MgNb4VO12 (space group P1) / r2SCAN+U / electron band mass: 2.30 m₀
NiGaO3 (space group P-1) / r2SCAN+U / electron band mass: 2.90 m₀